compound; space group; system; functional; remark; result; experiment
stannite-type Cu2ZnGeTe4; -; mercury dopant on a copper site, 1 in 8; DFT (LDA); doubtful: it includes the strain energy of another functional's geometry; substitutional energy 0.38 eV; -
Pt7Ag2 (0001); #162; 6.9 Å film; rev-vdW-DF2; -; theoretical band gap E_g 0.00 eV; -
Sb2Te3; -; sheet; HISS; -; ionization potential 5.41 eV; -
La5GaSe4 (100); #87; 9.6 Å film; DFT-PBEsol; -; electronic DOS in a window of about ±0.2 eV centered on the Fermi energy 0.600 states/eV per atom; -
Hf2Pt3S7Se3; Cm; sheet, 1 layer; r2SCAN+D3(BJ); -; "⟨d_NN⟩ 2.454 Å; height difference Δz between the highest and lowest atoms 3.259 Å; cell length a 3.612 Å; unit-cell parameter b 30.52 Å"; -
Ba3NiRu2Ir3Sb6; F222; -; r2SCAN+rVV10; -; electronic DOS in a window of about ±0.4 eV centered on the Fermi energy 0.571 states/eV per atom; -
Ba2AuN (11-20); #160; 4.0 Å film; HISS; -; ionization potential 3.34 eV; -
Ta2Ge (101); #140; 8.0 Å film; DFT-PBEsol; -; specific surface energy 2.34 J/m2; -
TaNb3Pt8; #71; -; DFT-PBEsol; -; volume 15.9 Å³ per atom; -
Ag2BrCl3; #6; -; DFT (LDA); -; volume 22.9 Å³ per atom; -
MgCd4Zn3S8; #8; copper dopant on a cadmium site (site 3 of 4), 12.5% Cu; r2SCAN+D3(BJ)-ATM; doubtful: the moment doesn't fit the electron count, so bands are partly filled on this k-mesh; "net magnetic moment of the simulation cell (spin only) 0.778 μ_B; largest local magnetic moment (spin contribution) 0.323 μ_B"; -
6H-barium metatitanate; -; ruthenium dopant on a titanium site (site 1 of 2), 1 in 6; DFT-HSE06; doubtful: the run may have ended in a false, metastable or unconverged electronic or spin state; "theoretical widest DOS gap near the Fermi level E_F 1.294 eV; theoretical HOMO-LUMO gap 0.000 eV"; undoped BaTiO3 (tetragonal, P4mm): band gap = 3.3 eV
Fe2Al3; #139; neutral aluminum-on-iron antisite defect, 25-atom cell; DFT (LDA); -; "electronic DOS in a window of about ±0.4 eV centered on the Fermi energy 0.618 states/eV per atom; net magnetic moment of the simulation cell (spin only) 0.000 μ_B; largest local magnetic moment (spin contribution) 0.000 μ_B"; -
NaAlSi; #129; gallium dopant on a silicon site, 1 in 8; DFT-PBEsol; -; electronic DOS in a window of about ±0.4 eV centered on the Fermi energy 0.176 states/eV per atom; -
V2B3; #63; -; SCAN; -; electronic DOS in a window of about ±0.4 eV centered on the Fermi energy 0.378 states/eV per atom; -
Zr6VSb2; P31m; In substituting for Sb, 1 in 6; DFT-HSE06; -; substitutional energy 1.53 eV; -
CaAuAs (11-20); #187; 15.2 Å film; BEEF-vdW; -; E_vac − E_F 4.06 eV; -
Ti2VSi3 (010); #38; 3.7 Å film; DFT-PBEsol; doubtful; net magnetization 0.01 μB per atom; -
Cs4K3RbCd8Sb4As4; #1; -; DFT-HSE06; -; volume 33.4 Å³ per atom; -
TiV3; P4/nmm; (001) surface, 12.5 Å film; vdW-DF-C09; -; E_vac − E_F 2.85 eV; -
Hf4GaGeC2; #187; -; DFT-r2SCAN; -; "cell length a 3.290 Å; cell parameter along the c axis 13.67 Å"; -
sodium metagallate (NaGaO2); #122; (110)-oriented surface, 5.5 Å film; MS1; -; ionization potential 5.57 eV; -
Ni2CuIn; I-4m2; neutral Cu vacancy, 32-atom cell, from the pure elements; DFT-r2SCAN; -; ΔE_f 0.60 eV; -
C54 titanium disilicide; #70; -; BEEF-vdW; -; electronic DOS in a window of about ±0.4 eV centered on the Fermi energy 0.377 states/eV per atom; -
platinum(IV) selenide (PtSe2); #166; two-dimensional (2D) nanosheet, 5 layers; r2SCAN+rVV10; -; "⟨d_NN⟩ 2.509 Å; height difference Δz between the highest and lowest atoms 24.89 Å; average layer-to-layer distance 5.564 Å"; -
HfNb2P; #63; -; DFT-r2SCAN; -; electronic DOS in a window of about ±0.2 eV centered on the Fermi energy 0.398 states/eV per atom; -
L12 Fe3Ga; -; mercury dopant on a gallium site, 25% Hg; DFT-HSE06; doubtful: the run may have ended in a false, metastable or unconverged electronic or spin state; "electronic DOS in a window of about ±0.4 eV centered on the Fermi energy 0.545 states/eV per atom; spin polarization near the Fermi level -61.93 %"; -
Mn5Fe2; #15; -; DFT-PBEsol; -; lowest optical phonon frequency at Γ (imaginary shown as negative) 154.2 cm⁻¹; -
ScZrRuIr; #216; -; DFT-PBEsol; -; bulk modulus B 191 GPa; -
HfZr2Ru3Co3Al3; #44; -; DFT-HSE06; -; volume 14.3 Å³ per atom; -
HfTi3Ga2; Pmc21; neutral Ga vacancy (next to 1 Hf and 8 Ti), 24-atom cell; DFT-r2SCAN; -; electronic DOS in a window of about ±0.4 eV centered on the Fermi energy 1.104 states/eV per atom; -
Hf4Zr3C2N5; #107; -; DFT-PBEsol; -; "elastic tensor component C33 581.3 GPa; elastic tensor component C44 148.6 GPa; Poisson's ratio (Hill) 0.227"; -